{"formula": "Rb2Y2TeSe3", "sg": "P3m1", "xc": "r2SCAN+rVV10 shifted to the HSE06 gap", "ordinary refractive index at 589 nm": 2.56, "refractive index n_c at 589 nm": 2.39}